First-principles data

## rock-salt InN in Fm-3m, (001) surface, 9.4 Å film
PBE results
mean distance to the nearest neighbour: 2.332 Å
distance between the film's outermost nuclei: 7.029 Å
shortest distance between two atoms: 2.331 Å

## tantalum vanadium carbide (TaVC) in P3m1, (11-20) slab, slab thickness = 7.5 Å
PBE results
density of states within about 0.2 eV of the Fermi level: 0.781 states/eV per atom